compound; symmetry; functional; remark; enthalpy of formation [eV atom⁻¹]
GaAl3N3P; #38; vdW-DF2; -; -0.92
ordered Ge0.4375Sn0.5625; #156; r2SCAN; -; 0.06
Ag-La-Pt compound AgLaPt; #129; r2SCAN; -; -0.86
HfPdGe2; P4/mmm; SCAN; doubtful: it includes the strain energy of another functional's geometry; -0.50